Al4In2P5Sb [P3m1] / N12-SX / calculated energy band gap: 1.05 eV
Al4NiTi [P2/c] / HSE12 / calculated energy band gap: 0.00 eV
C12H4I4Se2S4 [P-1], at 8 GPa / ωB97X / calculated energy band gap: 3.70 eV
PbRbCl3 [R-3] / TASK / calculated energy band gap: 5.52 eV